First-principles data

| Formula | Symmetry | Functional | Result |
|---|---|---|---|
| BaPt₂Si₄ | I4/mmm, no. 139 | DFT (r2SCAN) | Im ε_inter at ħω = 0.5 eV 71; Im ε_inter at ħω = 0.75 eV 41; Im ε_inter at ħω = 1 eV 29; Im ε_inter at ħω = 1.25 eV 21; Im ε_inter at ħω = 1.5 eV 23; Im ε_inter at ħω = 2 eV 16 |
| Ni₅PdAl₆ | Cmmm, no. 65 | DFT (r2SCAN) | Im ε_inter at ħω = 0.5 eV 15; Im ε_inter at ħω = 0.75 eV 4.3; Im ε_inter at ħω = 1 eV 2.1; Im ε_inter at ħω = 1.25 eV 3.0; Im ε_inter at ħω = 1.5 eV 3.9; Im ε_inter at ħω = 2 eV 5.6 |
| Rh₆Zn₅Al | Cmmm, no. 65 | DFT (r2SCAN) | Im ε_inter at ħω = 3 eV 12; Im ε_inter at ħω = 5 eV 4.1 |
| Ba3CaSb2O6 | P-3m1 | DFT (r2SCAN) | Im ε_inter at ħω = 3 eV 1.7; Im ε_inter at ħω = 5 eV 1.9 |
| InSn₃Te₄ | P4/mmm, no. 123 | r2SCAN+rVV10 | Im ε_inter at ħω = 3 eV 16; Im ε_inter at ħω = 5 eV 2.8 |
| Ca₂Al₅ | C2/m, no. 12 | DFT (r2SCAN) | Im ε_inter at ħω = 3 eV 17; Im ε_inter at ħω = 5 eV 3.9 |
| Y₅Ni₂Sb | I4/mcm, no. 140 | DFT (r2SCAN) | Im ε_inter at ħω = 0.5 eV 73; Im ε_inter at ħω = 0.75 eV 45; Im ε_inter at ħω = 1 eV 33; Im ε_inter at ħω = 1.25 eV 27; Im ε_inter at ħω = 1.5 eV 20; Im ε_inter at ħω = 2 eV 16 |
| ScCu2Zn10 | Fmmm | DFT (r2SCAN) | Im ε_inter at ħω = 0.5 eV 103; Im ε_inter at ħω = 0.75 eV 62; Im ε_inter at ħω = 1 eV 43; Im ε_inter at ħω = 1.25 eV 29; Im ε_inter at ħω = 1.5 eV 24; Im ε_inter at ħω = 2 eV 18 |
| Y₂AgAu₃Zn₄ | P4̄m2, no. 115 | DFT (r2SCAN) | Im ε_inter at ħω = 0.5 eV 116; Im ε_inter at ħω = 0.75 eV 56; Im ε_inter at ħω = 1 eV 33; Im ε_inter at ħω = 1.25 eV 21; Im ε_inter at ħω = 1.5 eV 21; Im ε_inter at ħω = 2 eV 7.8 |
| MnFe3Al2 | Cmmm | DFT (r2SCAN) | Im ε_inter at ħω = 3 eV 12; Im ε_inter at ħω = 5 eV 8.1 |
| Ba₃Ir₂Ga₃ | Cmcm, no. 63 | DFT (r2SCAN) | Im ε_inter at ħω = 3 eV 9.3; Im ε_inter at ħω = 5 eV 4.2 |
| CeSi2 | I41/amd | DFT (r2SCAN) | Im ε_inter at ħω = 0.5 eV 69; Im ε_inter at ħω = 0.75 eV 50; Im ε_inter at ħω = 1 eV 43; Im ε_inter at ħω = 1.25 eV 26; Im ε_inter at ħω = 1.5 eV 19; Im ε_inter at ħω = 2 eV 19 |
| Sr₂Pt₃AuSi₄ | P4̄m2, no. 115 | DFT (r2SCAN) | Im ε_inter at ħω = 0.5 eV 69; Im ε_inter at ħω = 0.75 eV 51; Im ε_inter at ħω = 1 eV 39; Im ε_inter at ħω = 1.25 eV 25; Im ε_inter at ħω = 1.5 eV 19; Im ε_inter at ħω = 2 eV 11 |
| CuGa₃ | Immm, no. 71 | DFT (r2SCAN) | Im ε_inter at ħω = 0.5 eV 138; Im ε_inter at ħω = 0.75 eV 80; Im ε_inter at ħω = 1 eV 60; Im ε_inter at ħω = 1.25 eV 43; Im ε_inter at ħω = 1.5 eV 33; Im ε_inter at ħω = 2 eV 38 |
| V₇Au | Pm3̄, no. 200 | DFT (r2SCAN) | Im ε_inter at ħω = 3 eV 19; Im ε_inter at ħω = 5 eV 7.6 |
| SrIrGa₃ | I4mm, no. 107 | DFT (r2SCAN) | Im ε_inter at ħω = 3 eV 7.0; Im ε_inter at ħω = 5 eV 5.2 |
| Sr₈Pt₂In | C2/m, no. 12 | DFT (r2SCAN) | Im ε_inter at ħω = 0.5 eV 49; Im ε_inter at ħω = 0.75 eV 33; Im ε_inter at ħω = 1 eV 27; Im ε_inter at ħω = 1.25 eV 22; Im ε_inter at ħω = 1.5 eV 16; Im ε_inter at ħω = 2 eV 9.0 |
| Cu₂Au₆Ga | P4₂/mnm, no. 136 | DFT (r2SCAN) | Im ε_inter at ħω = 3 eV 8.8; Im ε_inter at ħω = 5 eV 5.6 |
| Pt₂Au | P3̄m1, no. 164 | DFT (r2SCAN) | Im ε_inter at ħω = 0.5 eV 102; Im ε_inter at ħω = 0.75 eV 59; Im ε_inter at ħω = 1 eV 41; Im ε_inter at ħω = 1.25 eV 35; Im ε_inter at ħω = 1.5 eV 27; Im ε_inter at ħω = 2 eV 18 |
| Y₃RhIr₂Zn₂Sn | Amm2, no. 38 | DFT (r2SCAN) | Im ε_inter at ħω = 3 eV 16; Im ε_inter at ħω = 5 eV 7.8 |
| NbNi₄In | Cmcm, no. 63 | DFT (r2SCAN) | Im ε_inter at ħω = 0.5 eV 30; Im ε_inter at ħω = 0.75 eV 45; Im ε_inter at ħω = 1 eV 44; Im ε_inter at ħω = 1.25 eV 42; Im ε_inter at ħω = 1.5 eV 39; Im ε_inter at ħω = 2 eV 34 |
| Y₃Mg₃Ir₂Zn | P6̄2m, no. 189 | DFT (r2SCAN) | Im ε_inter at ħω = 3 eV 12; Im ε_inter at ħω = 5 eV 4.8 |
| Ca6Sn2NSe | Fm-3m | r2SCAN+rVV10 | Im ε_inter at ħω = 0.5 eV 10; Im ε_inter at ħω = 0.75 eV 4.4; Im ε_inter at ħω = 1 eV 2.6; Im ε_inter at ħω = 1.25 eV 1.3; Im ε_inter at ħω = 1.5 eV 0.62; Im ε_inter at ħω = 2 eV 4.6 |
| TiNi2Cu | I4/mmm | DFT (r2SCAN) | Im ε_inter at ħω = 3 eV 24; Im ε_inter at ħω = 5 eV 8.4 |
| NdRhIn | P6̄2m, no. 189 | DFT (r2SCAN) | Im ε_inter at ħω = 0.5 eV 99; Im ε_inter at ħω = 0.75 eV 58; Im ε_inter at ħω = 1 eV 32; Im ε_inter at ħω = 1.25 eV 27; Im ε_inter at ħω = 1.5 eV 18; Im ε_inter at ħω = 2 eV 17 |
| Y₂ScGaO | P4/mmm, no. 123 | DFT (r2SCAN) | Im ε_inter at ħω = 3 eV 9.8; Im ε_inter at ħω = 5 eV 6.6 |
| Sr₂AuSn | P4/mmm, no. 123 | DFT (r2SCAN) | Im ε_inter at ħω = 0.5 eV 17; Im ε_inter at ħω = 0.75 eV 30; Im ε_inter at ħω = 1 eV 33; Im ε_inter at ħω = 1.25 eV 27; Im ε_inter at ħω = 1.5 eV 21; Im ε_inter at ħω = 2 eV 9.0 |
| ScIr₇ | Fm3̄m, no. 225 | DFT (r2SCAN) | Im ε_inter at ħω = 3 eV 15; Im ε_inter at ħω = 5 eV 9.9 |
| Mg₄Zn₂In₅ | P2/m, no. 10 | DFT (r2SCAN) | Im ε_inter at ħω = 3 eV 7.1; Im ε_inter at ħω = 5 eV 1.5 |
| MgIrPd₂B | P4/mmm, no. 123 | DFT (r2SCAN) | Im ε_inter at ħω = 3 eV 11; Im ε_inter at ħω = 5 eV 4.6 |
| CoNi₂AgN | P4/mmm, no. 123 | DFT (r2SCAN) | Im ε_inter at ħω = 3 eV 13; Im ε_inter at ħω = 5 eV 9.1 |
| SrAg₂Zn₃ | P6/mmm, no. 191 | DFT (r2SCAN) | Im ε_inter at ħω = 0.5 eV 59; Im ε_inter at ħω = 0.75 eV 36; Im ε_inter at ħω = 1 eV 26; Im ε_inter at ħω = 1.25 eV 18; Im ε_inter at ħω = 1.5 eV 12; Im ε_inter at ħω = 2 eV 11 |